Crystal; Symmetry; System; Method; Remark; Density of states within about 0.2 eV of the Fermi level [states/eV per atom]
Pd5Sn; R32; (10-10) surface, 5.5 Å film; DFT (r2SCAN); -; 1.056
monoclinic Ta₂V₂C₃; C2/m; -; DFT (r2SCAN); -; 0.496
Ag3Te2; P-421m; (001) surface, 5.1 Å film; BLYP; -; 1.055
tetragonal YbPb(110) surface; P4/mmm; 5.0 Å thin film; DFT (PBEsol); doubtful; 1.035
Nb6WRh; I4/mmm; (100) surface, 6.8 Å film; DFT (PBEsol); -; 1.078
Sr₃Zn₂Sn₄; -; (110)-cut slab, around 9 Å in thickness, indices relative to the ordered structure's axes; DFT (LDA); -; 0.512
monoclinic La₂Fe₂Al₂C(010) surface; C2/m; 8.4 Å thin film; r2SCAN+rVV10; -; 0.863
cubic YAuAgIn(110) surface; F-43m; 7.3 Å thin film; r2SCAN+rVV10; -; 0.599